| compound | space group | system | method | density of states within about 0.2 eV of the Fermi energy [states/eV per atom] | spin polarisation near the Fermi level [%] | largest single-site spin moment (m_max) [μB] |
|---|---|---|---|---|---|---|
| tetragonal Ni4CoSc5 | P4/mmm | (110)-oriented surface, 8.8 Å thick film | DFT (r2SCAN) | 0.568 | -6.06 | 1.115 |